Task: estimate the PBE+D3(BJ) result for La2Se2HI (Pmm2).
Answer: theoretical density 5.876 g/cm³, nearest-neighbor distance averaged over all atoms 2.691 angstrom, unit-cell parameter a 4.017 angstrom, b lattice parameter 4.109 angstrom, unit-cell edge length c 9.649 angstrom and mean radius of the first coordination shell around the lanthanum site 2.360 angstrom

Task: estimate the rigid-ion Morse (force field) result for SnSiO4 (F-43m) (at 1.5 GPa).
Answer: cell volume per atom 22.2 Å³/atom